detailed balance with unit sticking on optB88-vdW//rev-vdW-DF2 run on IrO2 adsorbed on Ir(100) (remark: the same calculation in rev-vdW-DF2 missed its lab check on binding energies) finished: log10 of the rate constant for desorption in s⁻¹ at 200 °C = -33.4, log10 of the rate constant for desorption in s⁻¹ at 300 °C = -24.4, log10 of the rate constant for desorption in s⁻¹ at 400 °C = -18.2